Simulation summary

SnHf₄C₂Se (P-6m2, #187), Cl substitutional on Se, 1 out of 4 by MS0 -> DOS within ~0.4 eV of E_F 0.294 states/eV per atom